First-principles data

Calculations on a self-supporting film (orientation (111), thickness 0.73 nm) of molybdenum (Mo) (Im$\bar{3}$m, #229) (number of atomic layers N = 8) with PBEsol on rescaled r2SCAN geometries (remark: not checked against measurements) yield an E − E$_{bulk}$ per atom at 0 K of 0.918 eV per atom and an energy relative to bulk, normalised to the nominal surface area (T = 0 K) of 3.47 J m-2. With r2SCAN, we obtain for a self-supporting film (orientation (111), thickness 0.77 nm) of rhodium aluminide (RhAl) (Pm$\bar{3}$m, #221) (9-layer slab, Al-terminated on both sides) (remark: not checked against measurements) a formation energy per atom relative to the bulk compound at 0 K (chemical potential of excess atoms taken from aluminum metal) of 0.347 eV per atom and a surface energy per nominal area at 0 K (excess atoms referenced to Al metal) of 1.63 J m-2. Calculations on a self-supporting film (orientation (110), thickness 2.24 nm) of wolfram (W) (Im$\bar{3}$m, #229) (number of atomic layers N = 10) with PBEsol on rescaled r2SCAN geometries (remark: not checked against measurements) yield an E − E$_{bulk}$ per atom at 0 K of 0.315 eV per atom and an energy relative to bulk, normalised to the nominal surface area (T = 0 K) of 3.58 J m-2. Calculations on a self-supporting film (orientation (110), thickness 0.94 nm) of metallic rhodium (Rh) (Fm$\bar{3}$m, #225) (number of atomic layers N = 7) with r2SCAN (remark: not checked against measurements; magnetic here, unlike the bulk, perhaps spuriously) yield an E − E$_{bulk}$ per atom at 0 K of 0.479 eV per atom and an energy relative to bulk, normalised to the nominal surface area (T = 0 K) of 2.62 J m-2.